Simulation summary

At the r2SCAN level, monoclinic Ca7TaSi2N9 (space group P21/m) shows an elastic constant C44 of 56.2 GPa, an elastic constant C55 of 78.1 GPa, an elastic constant C66 of 68.9 GPa, an elastic constant C15 of -16.1 GPa, an elastic constant C25 of 8.6 GPa and an elastic constant C35 of -35.5 GPa.

At the r²SCAN+rVV10 level, monoclinic C6H6Cl2KNO3S (space group P21/c) shows an elastic constant C44 of 5.1 GPa, an elastic constant C55 of 9.8 GPa, an elastic constant C66 of 5.8 GPa, an elastic constant C15 of -8.2 GPa, an elastic constant C25 of 0.4 GPa and an elastic constant C35 of -0.3 GPa.

At the r²SCAN+U level, triclinic Zr2MoO6 (space group P-1) shows an elastic constant C44 of 142 GPa, an elastic constant C55 of 103 GPa, an elastic constant C66 of 140 GPa, an elastic constant C14 of -1.5 GPa, an elastic constant C15 of 1.3 GPa and an elastic constant C16 of -7.0 GPa.

According to r2SCAN, orthorhombic La2MnNiSi4 (space group Amm2) has an elastic constant C11 of 168 GPa, an elastic constant C12 of 54.9 GPa, an elastic constant C13 of 75.3 GPa, an elastic constant C22 of 173 GPa, an elastic constant C23 of 63.8 GPa and an elastic constant C33 of 173 GPa.

At the r2SCAN level, hexagonal Zr6BSb2 (space group P-62m) shows an elastic constant C11 of 229 GPa, an elastic constant C12 of 80.6 GPa, an elastic constant C13 of 83.6 GPa, an elastic constant C33 of 186 GPa and an elastic constant C44 of 88.6 GPa.

At the r²SCAN+rVV10 level, triclinic C15H17N3O (space group P-1) shows an elastic constant C44 of 5.8 GPa, an elastic constant C55 of 6.5 GPa, an elastic constant C66 of 6.4 GPa, an elastic constant C14 of 2.1 GPa, an elastic constant C15 of -3.3 GPa and an elastic constant C16 of 0.6 GPa.

At the r2SCAN level, tetragonal Ti3Ru2Zn (space group P4/mmm) shows an elastic constant C11 of 355 GPa, an elastic constant C12 of 105 GPa, an elastic constant C13 of 127 GPa, an elastic constant C33 of 255 GPa, an elastic constant C44 of 94.6 GPa and an elastic constant C66 of 98.0 GPa.

According to r2SCAN, tetragonal ZrCrP (space group P4/nmm) has an elastic constant C11 of 245 GPa, an elastic constant C12 of 120 GPa, an elastic constant C13 of 69.4 GPa, an elastic constant C33 of 260 GPa, an elastic constant C44 of 105 GPa and an elastic constant C66 of 134 GPa.

At the r2SCAN level, tetragonal Ca5Ga (space group P4/mmm) shows an elastic constant C11 of 49.3 GPa, an elastic constant C12 of 2.4 GPa, an elastic constant C13 of 16.5 GPa, an elastic constant C33 of 29.4 GPa, an elastic constant C44 of 19.5 GPa and an elastic constant C66 of 10.3 GPa.

At the r²SCAN+rVV10 level, monoclinic Zn2Sn2As3P (space group C2) shows an elastic constant C11 of 117 GPa, an elastic constant C12 of 50.8 GPa, an elastic constant C13 of 35.5 GPa, an elastic constant C22 of 100 GPa, an elastic constant C23 of 51.4 GPa and an elastic constant C33 of 116 GPa.

At the r²SCAN+rVV10 level, orthorhombic Cu2HgGeTe2Se2 (space group Fmm2) shows an elastic constant C11 of 101 GPa, an elastic constant C12 of 31.9 GPa, an elastic constant C13 of 49.1 GPa, an elastic constant C22 of 91.9 GPa, an elastic constant C23 of 51.6 GPa and an elastic constant C33 of 74.6 GPa.

At the r2SCAN level, Y5Al4 (space group P21/c) shows an elastic constant C11 of 100 GPa, an elastic constant C12 of 43.6 GPa, an elastic constant C13 of 41.6 GPa, an elastic constant C22 of 99.4 GPa, an elastic constant C23 of 46.2 GPa and an elastic constant C33 of 73.2 GPa.

At the r2SCAN level, tetragonal Cr4N (space group I41md) shows an elastic constant C11 of 234 GPa, an elastic constant C12 of 58.1 GPa, an elastic constant C13 of 37.1 GPa, an elastic constant C33 of 304 GPa, an elastic constant C44 of 92.4 GPa and an elastic constant C66 of 65.8 GPa.

According to r2SCAN, Pd6AgAu (space group C2/m) has an elastic constant C11 of 236 GPa, an elastic constant C12 of 150 GPa, an elastic constant C13 of 120 GPa, an elastic constant C22 of 198 GPa, an elastic constant C23 of 154 GPa and an elastic constant C33 of 230 GPa.

At the r2SCAN level, monoclinic PtGeSb (space group P21/c) shows an elastic constant C44 of 61.1 GPa, an elastic constant C55 of 63.3 GPa, an elastic constant C66 of 85.4 GPa, an elastic constant C15 of 11.7 GPa, an elastic constant C25 of -16.4 GPa and an elastic constant C35 of -28.1 GPa.

According to r2SCAN, triclinic Ag9Si2O8(NO3) (space group P1) has an elastic constant C24 of 10.6 GPa, an elastic constant C25 of -1.0 GPa, an elastic constant C26 of -10.1 GPa, an elastic constant C34 of 18.3 GPa, an elastic constant C35 of -0.5 GPa and an elastic constant C36 of -15.2 GPa.

At the r2SCAN level, Hf3Pd4As4 (space group Pm) shows an elastic constant C46 of -0.1 GPa.

At the r2SCAN level, monoclinic Ca2GaVO6 (space group P21/c) shows an elastic constant C46 of -0.4 GPa.

At the r²SCAN+rVV10 level, monoclinic La6Sb2PSe3 (space group C2/m) shows an elastic constant C46 of -11.0 GPa.

At the r2SCAN level, orthorhombic Yb2Au (space group Pnma) shows an elastic constant C11 of 61.6 GPa, an elastic constant C12 of 42.4 GPa, an elastic constant C13 of 33.6 GPa, an elastic constant C22 of 60.4 GPa, an elastic constant C23 of 46.5 GPa and an elastic constant C33 of 83.2 GPa.

According to r²SCAN+U+rVV10, monoclinic C2H10Cr2N2O7 (space group C2/c) has an elastic constant C46 of 1.2 GPa.

According to r²SCAN+rVV10, triclinic NbP2S6 (space group P1) has an elastic constant C24 of 0.3 GPa, an elastic constant C25 of -2.3 GPa, an elastic constant C26 of -0.6 GPa, an elastic constant C34 of 0.3 GPa, an elastic constant C35 of 0.2 GPa and an elastic constant C36 of -0.3 GPa.

At the r2SCAN level, hexagonal Cu6InSn (space group P-6m2) shows an elastic constant C11 of 163 GPa, an elastic constant C12 of 97.7 GPa, an elastic constant C13 of 96.0 GPa, an elastic constant C33 of 219 GPa and an elastic constant C44 of 54.0 GPa.

At the r2SCAN level, triclinic Li4MoO5 (space group P-1) shows an elastic constant C24 of -28.4 GPa, an elastic constant C25 of 13.9 GPa, an elastic constant C26 of 19.6 GPa, an elastic constant C34 of 11.1 GPa, an elastic constant C35 of -15.9 GPa and an elastic constant C36 of 14.8 GPa.

At the r2SCAN level, hexagonal Ba2CuZnSn2 (space group P-6m2) shows an elastic constant C11 of 80.4 GPa, an elastic constant C12 of 36.6 GPa, an elastic constant C13 of 19.0 GPa, an elastic constant C33 of 66.6 GPa and an elastic constant C44 of 24.7 GPa.

At the r2SCAN level, monoclinic Sr2PtSn2 (space group C2/m) shows an elastic constant C44 of 33.2 GPa, an elastic constant C55 of 27.9 GPa, an elastic constant C66 of 23.3 GPa, an elastic constant C15 of -6.6 GPa, an elastic constant C25 of 8.8 GPa and an elastic constant C35 of -3.5 GPa.

According to r2SCAN, orthorhombic Y3CSb (space group Cmcm) has an elastic constant C11 of 141 GPa, an elastic constant C12 of 46.1 GPa, an elastic constant C13 of 53.7 GPa, an elastic constant C22 of 104 GPa, an elastic constant C23 of 62.9 GPa and an elastic constant C33 of 170 GPa.

At the r2SCAN level, orthorhombic SrRh2Ga5 (space group Immm) shows an elastic constant C11 of 99.4 GPa, an elastic constant C12 of 62.5 GPa, an elastic constant C13 of 47.5 GPa, an elastic constant C22 of 123 GPa, an elastic constant C23 of 66.0 GPa and an elastic constant C33 of 126 GPa.

According to r²SCAN+rVV10, monoclinic Li2In2Te3Se (space group C2) has an elastic constant C44 of 16.1 GPa, an elastic constant C55 of 11.4 GPa, an elastic constant C66 of 17.9 GPa, an elastic constant C15 of -5.5 GPa, an elastic constant C25 of 1.8 GPa and an elastic constant C35 of 6.3 GPa.

According to r2SCAN, cubic V3NiAl2C (space group Fd-3m) has an elastic constant C11 of 384 GPa, an elastic constant C12 of 109 GPa and an elastic constant C44 of 152 GPa.

At the r2SCAN level, Rb2Sn(PO4)2 (space group P-3) shows an elastic constant C11 of 87.1 GPa, an elastic constant C12 of 15.3 GPa, an elastic constant C13 of 32.6 GPa, an elastic constant C33 of 91.4 GPa, an elastic constant C44 of 14.7 GPa and an elastic constant C14 of 3.4 GPa.

According to r2SCAN, tetragonal BiPt2O4 (space group I41/a) has an elastic constant C16 of 32.6 GPa.